Simulation summary

Compound, Symmetry, Case, Functional, Remark, Result
quartz (silica), No. 154, substitutional Hf impurity at the Si site neighboring a substitutional S impurity at the O site, PBE0, Hf_Si–S_O(+3) may not be converged; the host may rearrange around Hf_Si–S_O(+2), charge-state transition level (2+/3+) referenced to the VBM 1.22 eV
corundum (alumina), -, substitutional La impurity at the Al site neighboring a substitutional Mg impurity at the Al site, PBE0, the host may rearrange around La_Al–Mg_Al(+1), charge-state transition level (+/2+) referenced to the VBM 0.61 eV; charge-state transition level (0/+) referenced to the VBM 1.04 eV
kesterite Ag₂ZnSnTe₄, -, substitutional Al impurity at the Zn site, DFT-HSE06, -, charge-state transition level (0/+) referenced to the VBM 0.87 eV; charge-state transition level (0/+) under the CBM 0.01 eV
double perovskite NaCa₂IO₆, -, "substitutional F impurity at the O site, Wyckoff 4e, x = 0.26, y = 0.73, z = 0.43", r²SCAN with HSE06 band edges, -, charge-state transition level (0/+) referenced to the VBM 3.00 eV; charge-state transition level (0/+) under the CBM 1.89 eV; charge-state transition level (-/0) referenced to the VBM 3.35 eV; charge-state transition level (-/0) under the CBM 1.54 eV